Simulation summary

NbWTi4Si2C8 in Pm
functional: r2SCAN+rVV10
calculated electronic band gap: 0.00 eV

Nb2TaSiGe5 in C2, -1.2% biaxial strain in the (001) plane
functional: r2SCAN
calculated electronic band gap: 0.00 eV

Mg1 Pb1 S2 in R-3m, at 1.5 GPa
functional: revTPSS
calculated electronic band gap: 0.72 eV

Co2 Rh1 in Fd-3m
functional: BEEF-vdW
calculated electronic band gap: 0.00 eV

tetragonal bismuth oxybromide in P4/nmm, -3% biaxial strain in the (001) plane
functional: evGW0@r2SCAN
calculated electronic band gap: 3.87 eV
measured: unstrained BiOBr (P4/nmm): band gap = 2.7 eV

PtZn7Cd in Fmm2
functional: HSE06
calculated electronic band gap: 0.00 eV

As1 Cd1 Cu1 La1 P1 in Cm
functional: HSE06
calculated electronic band gap: 0.56 eV

Cu1 F6 V1 in R-3
functional: WC
calculated electronic band gap: 0.44 eV

Co3 Mo1 W2 in Pmm2, +2.4% biaxial strain in the (010) plane
functional: HISS
calculated electronic band gap: 0.00 eV

Al2 Nb1 Pt1 W4 in Pm
functional: HSE06
calculated electronic band gap: 0.00 eV

CCl3F in Pnma, at 6 GPa
functional: B1WC
calculated electronic band gap: 6.43 eV

Cs2 F6 Li1 Rh1 in Fm-3m
functional: r2SCAN
calculated electronic band gap: 2.41 eV